Simulation summary

Mg-doped polar orthorhombic HfO2 (Pca2₁) with Mg on 6.25% of cation sites and charge-compensating vacancies on 3.12% of O sites, (111) film at +2% biaxial strain, one quasi-random Hf30Mg2O62 cell, uniform polarization reversal with the polar and spacer layers swapping roles; DFT (LDA) (remark: not checked against measurements); reaction energy of polarization switching, E_final − E_initial, without dopant rearrangement 32.1 meV per formula unit; switched charge density along c divided by two (P_s) 44.3 μC/cm²